Simulation summary

As measured, WN (P-6m2) has a formation enthalpy of -24.5 kJ/mol (δ, WC-type, 298 K). delta-WN in P-6m2 was studied in PBE (remark: doubtful: it includes the strain energy of another functional's geometry), where its formation energy equals -0.10 eV per atom.